Simulation summary

MgPdSb [F-43m], on the lattice of MgNiSb / PBEsol / density of states within about 0.2 eV of the Fermi energy: 0.356 states/eV per atom / ⟨v$_F$⟩: 9.070 10⁵ m/s
AlB2-type NbB$_2$, under uniaxial strain of -1% in the [0001] direction / MACE-MPA-0 (machine-learned potential) (remark: without LO-TO splitting) / top zone-centre optical mode: 748 cm-1
L12 LaPd$_3$, -1.2% biaxial strain parallel to (001) / r2SCAN / ⟨v$_F$⟩: 7.859 10⁵ m/s / orientationally averaged unscreened plasma frequency: 4.635 eV / unscreened plasma energy in the basal plane: 4.615 eV / Drude ħω_p (c-axis component): 4.675 eV / direction-averaged ρλ: 18.84 10⁻¹⁶ Ω m² / resistivity–mean free path product in the basal plane: 19.01 10⁻¹⁶ Ω m²
SnZn$_2$O$_3$ [I4/mmm] / PBEsol / ΔH$_f$: -1.04 eV per atom